Calculated properties

[PBEsol] Li2CdSnGa2 (space group No. 160): E_f = -0.18 eV per atom
[r²SCAN] Ge2SiC (space group No. 8), +4.5% [001] uniaxial strain, lateral dimensions fixed: DOS near EF (about ±0.2 eV) = 0.080 states/eV per atom, energy relative to the unstrained structure = 23.76 meV atom⁻¹, σ (uniaxial, tension positive) = 9.867 GPa
[LDA] ordered ZnTe0.5S0.5 (space group No. 123): average volume per atom = 19.1 Å3/atom
[PBE] TaPdGe (space group No. 189): average volume per atom = 16.1 Å3/atom